1. low-density amorphous InGaZnO₄ (4.75 g/cm³), O atom (bonded to 1 In and 2 Zn; 3.23 Å from the defect) at interstitial H (charge -1; as H on metal; nearest metals In at 1.7 Å, In at 3.0 Å, Ga at 3.2 Å, In at 3.3 Å and Zn at 3.6 Å): r2SCAN meta-GGA (remark: not checked against measurements; a learned potential made the glass; usually not the lowest form at this charge; without the cell's charged background, about 0.2 eV higher per unit of positive charge; with the core hole its sign may differ) initial-state O 1s binding energy relative to the average for oxygen in the defect-free film -0.45 eV, change in the atom's initial-state O 1s binding energy on introducing the defect 0.00 eV